{"formula": "silylation channel of the gas-phase RuCl₄ + SiH₂Cl₂ reaction leading to Ru(SiHCl₂)Cl₃ + HCl", "xc": "ωB97M-V on a saddle from the learned potential OrbMol-v2", "remark": "not checked against measurements; DFT didn't confirm this saddle; a ground state's spin is unsure", "transition-state electronic energy relative to the separated reactants, triplet path [kJ/mol]": 26.1}
{"formula": "gas-phase ligand-exchange reaction VOCl₃ + Al(C₂H₅)₃ → VO(C₂H₅)Cl₂ + Al(C₂H₅)₂Cl", "xc": "PBE0-D3(BJ) on a saddle from the learned potential OrbMol-v2", "remark": "not checked against measurements; DFT didn't confirm this saddle", "electronic energy of the transition state for step 2 of 2 on the singlet pathway relative to the separated reactants [kJ/mol]": -51.7}
{"formula": "the gas-phase protolysis Pt(NH2)F5 + NH3 → Pt(NH2)2F4 + HF", "xc": "PW6B95-D3(BJ) on a saddle from the learned potential OrbMol-v2", "remark": "not checked against measurements; DFT didn't confirm this saddle; strong spin-orbit coupling is left out", "singlet TS electronic energy with respect to the isolated reactants [kJ/mol]": -11.7}
{"formula": "the gas-phase oxidative addition RuH2(PF3)3 + NH3 → RuH3(NH2)(PF3)3", "xc": "PW6B95-D3(BJ) on a saddle from the learned potential OrbMol-v2", "remark": "not checked against measurements; DFT didn't confirm this saddle", "transition-state electronic energy relative to the separated reactants, triplet path [kJ/mol]": 306.2}
{"formula": "the gas-phase ligand exchange InF3 + SnCl4 → InClF2 + SnCl3F", "xc": "r²SCAN-D4 on a saddle from the learned potential OrbMol-v2", "remark": "not checked against measurements; DFT didn't confirm this saddle", "electronic energy of the transition state for step 2 of 2 on the singlet pathway relative to the separated reactants [kJ/mol]": -100.7}
{"formula": "the gas-phase ligand exchange Rh(acac)(cod) + SiH2Cl2 → RhH(cod) + SiHCl2OC(CH3)(CHC(CH3)(O))", "case": "acac: acetylacetonate, cod: 1,5-cyclooctadiene", "xc": "PW6B95-D3(BJ) on a saddle from the learned potential OrbMol-v2", "remark": "not checked against measurements; DFT didn't confirm this saddle", "singlet TS electronic energy with respect to the isolated reactants [kJ/mol]": 96.3}